{"formula": "LaZnGe", "sg": "P4/nmm", "xc": "r²SCAN", "density ρ [g/cc]": 6.315, "average nearest-neighbour interatomic distance [Å]": 2.863, "cell length a [Å]": 4.536, "unit cell dimension c [Å]": 7.077, "average Ge-site bond length (4 nearest neighbors) [Å]": 2.736}
{"formula": "Rh5Cd", "sg": "P4/mmm", "case": "uniaxial strain ε = -1.2% along [110]", "xc": "PET-OMAD-S (machine-learned potential)", "strain energy per atom [meV atom⁻¹]": 1.840, "uniaxial tensile stress (negative in compression) [GPa]": -3.461}
{"formula": "Ba2HgP2", "sg": "I4/mmm", "xc": "PBEsol", "bulk modulus B [GPa]": 30}
{"formula": "La5YAu4In2", "sg": "I4mm", "xc": "r²SCAN", "V/N [Å3/atom]": 28}
{"formula": "kesterite-type Cu2ZnGeTe4", "xc": "BEEF-vdW", "V/N [Å3/atom]": 29}
{"formula": "YTiMoIr2", "sg": "I-4m2", "xc": "HSE06", "remark": "doubtful: it includes the strain energy of another functional's geometry", "ΔHf [eV atom⁻¹]": -0.7}
{"formula": "MgAgAl4", "sg": "C2/m", "case": "ε_biax = +2.4% in the (001) plane", "xc": "LDA (VWN)", "electronic density of states near the Fermi level (within about 0.2 eV) [states/eV per atom]": 0.370}
{"formula": "Zr2AgAl", "sg": "P4/mmm", "case": "uniaxial strain ε = +1.5% along [110]", "xc": "HSE06", "lowest optical phonon frequency at Γ (imaginary shown as negative) [cm-1]": 111.0}
{"formula": "CaNi2LiZn2", "sg": "P-3m1", "xc": "LDA", "electronic density of states near the Fermi level (within about 0.2 eV) [states/eV per atom]": 0.473}
{"formula": "HfSnTe4", "sg": "P-1", "xc": "r²SCAN+D3(BJ)", "electronic density of states near the Fermi level (within about 0.4 eV) [states/eV per atom]": 0.391}
{"formula": "ordered ZnS0.2Te0.8", "sg": "Imm2", "xc": "PET-OMAD-S (machine-learned potential)", "Voigt–Reuss–Hill shear modulus [GPa]": 24.63, "Young's modulus (Voigt–Reuss–Hill average) [GPa]": 63.80, "Poisson's ratio (Hill)": 0.295, "polycrystalline longitudinal elastic wave velocity vl [km/s]": 3.910, "shear sound speed (polycrystalline) [km/s]": 2.107, "Debye temperature ΘD from the average sound velocity [K]": 236.3}
{"formula": "NbIr2Cu", "sg": "P4/mmm", "xc": "HSE06", "elastic modulus C13 [GPa]": 229.8, "elastic modulus C33 [GPa]": 409.6, "elastic modulus C44 [GPa]": 146.9, "Poisson's ratio (Hill)": 0.305, "polycrystalline longitudinal elastic wave velocity vl [km/s]": 5.322, "shear sound speed (polycrystalline) [km/s]": 2.819}